Calculated properties

At the r2SCAN level, P63mc 4H-SiC with 1.56% substitution of C by Bi (7.6×10²⁰ cm⁻³) (ordered neutral h-site dopants, 4 Si neighbors, undoped-host lattice (r2SCAN), site sym. 3m, w/o SOC) (remark: not checked against measurements; another form is close in energy, and other methods may prefer it; the valence band edge is ill-defined) shows a calculated Bi p gap-level centroid, E − E$_{VBM}$ of 0.19 eV, a calculated lower edge of the Bi p gap level relative to the VBM of -0.09 eV, a calculated E$_{top}$ − E$_{VBM}$ of the Bi p level in the gap of 0.52 eV, an in-gap Bi p-level filling of 100 % and a percentage of the Bi p defect level within the gap projected onto Bi of 28 %.